Calculated properties

the gas-phase abstraction MoH2(EtCp)2 + OH → MoH2(cyclo[C(CHCH3)CHCHCHCH])(EtCp) + H2O was studied in PBE0-D3(BJ)//ωB97X-D3(BJ) (remark: the same calculation in ωB97M-V missed its lab check on activation energies), where its H(TS) − H(separated reactants) at 298 K on the doublet (S = 1/2) surface equals -53.2 kJ mol⁻¹.
Within r2SCAN, an O atom (bonded to 3 Ga; 3.68 Å from the defect) at an O vacancy (charge +2; the missing O was bonded to 3 Ga; nearest metals Ga at 1.9 Å, Ga at 2.2 Å, Ga at 2.6 Å, In at 2.8 Å and Ga at 3.1 Å) in amorphous indium gallium oxide with an atomic In:Ga ratio of 1:2 (remark: not checked against measurements; a learned potential made the glass; includes a lasting rearrangement of the glass; without the cell's charged background, about 0.2 eV higher per unit of positive charge; with the core hole its sign may differ) is found to have an initial-state chemical shift of the O 1s binding energy from its mean in the defect-free film of 0.01 eV and an initial-state ΔBE(O 1s) vs. the same atom without the defect of 0.17 eV.
In on C's site in C (Fd-3m) (charge +1, spin 1, about C3v symmetry, nucleus: C with 4 C at 1.48 to 1.56 Å, 1.48 Å from the atom with the most spin, mean of 3 alike) was studied in HSE06, where its ¹³C hyperfine tensor eigenvalue with the smallest absolute value equals -5.50 MHz, its middle principal component of the carbon-13 HFC tensor (ordered by magnitude) equals -8.64 MHz, its ¹³C hyperfine tensor eigenvalue with the largest absolute value equals -8.93 MHz and its core spin-polarisation contribution to the ¹³C Fermi contact term equals -0.08 MHz.
Within r2SCAN+rVV10, the 8-cation-layer α-Al2O3(01-12) slab (corundum, R-3c) in vacuum (indexed on a 4.8 × 4.8 × 13.0 Å cell, with 1 × (O replaced by 2 Cl) on each face per 24 Å² cell) (remark: not checked against measurements) is found to have a σ_surf along the 4.75 Å cell vector (tension-positive convention) of 0.97 N/m, an in-plane surface stress normal to the 4.75 Å lattice vector (positive = tensile) of 0.31 N/m and an absolute off-diagonal component of the surface stress tensor, with one axis along the 4.75 Å cell edge of 0.02 N/m.
Within HSE06 on r2SCAN+rVV10 geometries, O-doped wurtzite Al0.75Sc0.25N with O on 6.25% of anion sites and charge-compensating vacancies on 2.08% of cation sites ((0001) film at +2% biaxial strain, one quasi-random Al35Sc12N45O3 cell, uniform polarization reversal through the layered hexagonal structure) is found to have a calculated Eg (at the transition state) of 3.14 eV.
an unsaturated bond on a Ge atom bonded to three other Ge atoms, close to the interface of GeO2 on Ge(001) (1.5 Å into the Ge from interface 2, total charge 0, reaction: Ge-H + H2O → Ge-OH + H2) was studied in r2SCAN + transition-state theory with a kT/h prefactor (remark: one path at one site in one model; the products have a lower arrangement; not checked against measurements), where its log10 kr (s⁻¹, ZPE-corrected, T = 125 °C) equals -5.8 and its log10 kr (s⁻¹, ZPE-corrected, T = 400 °C) equals 2.1.
A vacancy of O next to a vacancy of O in ZrSiO4 (I41/amd) (charge -3, spin 1/2, about C1 symmetry, nucleus: O with 1 Si at 1.62 Å and 2 Zr at 2.11 to 2.28 Å, 2.28 Å from the atom with the most spin) was studied in HSE06, where its ¹⁷O hyperfine coupling (Axx + Ayy + Azz)/3 equals -5.00 MHz, its anisotropic ¹⁷O hyperfine coupling constant b (A∥ = a + 2b) equals -3.81 MHz, its electric quadrupole interaction constant eQV_zz/h of O-17 equals -3.16 MHz, its EFG asymmetry parameter η equals 0.73, its Voronoi spin population of the atom equals 0.040 electrons and its PAW-sphere s spin population of the atom equals 0.001 electrons.
Within DD-PBE0 on HSE06 geometries, Hf on Y's site next to a vacancy of Y in cubic Y2O3 (Ia-3) (charge -1, spin 1/2, on the Y site with 6 O at a mean 2.28 Å and the Y site with 6 O at a mean 2.28 Å, about C1 symmetry, nucleus: Y with 6 O at 2.23 to 2.32 Å, 2.3 Å from the atom with the most spin) (remark: this charge is never the stable one) is found to have a Voronoi spin population of the atom of -0.006 electrons.
Sn single atom on free-standing 1H-phase MoS2 monolayer with one Re dopant occupying one Mo site (where it lands) was studied in r2SCAN+rVV10 (remark: this method missed its lab check), where its out-of-plane distance from the centre plane of the sheet equals 4.03 angstrom.
Within r2SCAN + harmonic transition-state theory, a single F atom inserted into amorphous TiN (mean over cells, no tunneling) (remark: not checked against measurements; the glass itself settled at a site, which makes this unsure; a most stable site has a host atom moved to another place, and a lower one may have been missed; a cell of the glass isn't fully settled; the settled glass's own saddles weren't calculated, which makes the barrier unsure; for H in metallic glasses such barriers are mostly above the measured ones; a learned potential made the glass; may be off by several orders of magnitude) is found to have a log₁₀ D (D in m²/s) at 25 °C of -64.5, a log₁₀ D (D in m²/s) at 100 °C of -52.9 and a log₁₀ D (D in m²/s) at 400 °C of -32.4.
An O atom (neighbours Ga at 1.82 Å (which has 4 O), Zn at 1.99 Å (4 O), In at 2.09 Å (5 O); 2.85 Å from the defect) at an O vacancy (charge +2; the missing O was bonded to 2 In and 1 Ga; nearest metals In at 2.2 Å, Ga at 2.9 Å, Zn at 3.2 Å, In at 3.4 Å and Ga at 3.8 Å) in amorphous In-Ga-Zn oxide (In:Ga:Zn = 2:1:1) (1 eV broadening, energy scale calibrated to ZnO's measured peak) was studied in LAK with a full core hole on r2SCAN geometries (remark: such values missed their lab check; a learned potential made the glass), where its O K-edge absorption onset at a cross section of 0.25 Mb equals 531.33 eV, its normalized first moment of the O K-edge XAS spectrum over 528–548 eV equals 538.43 eV, its photon energy of the 1st of 3 absorption maxima at the oxygen K edge equals 535.8 eV, its energy of the 2nd of 3 maxima in the oxygen K-edge X-ray absorption spectrum equals 538.0 eV and its O K-edge XANES peak position (peak 3 of 3) equals 542.0 eV.
An In atom (bonded to 6 O at 2.12 to 2.34 Å) in a-In–Ga–Zn–O with cation ratio In:Ga:Zn = 1:4:1 (defect-free, quenched sample 6) was studied in r2SCAN with semicore states (remark: such values missed their lab check, which had only other elements; a learned potential made the glass; the sign means little, as η is near 1), where its indium-115 quadrupolar coupling C_Q equals 129 MHz.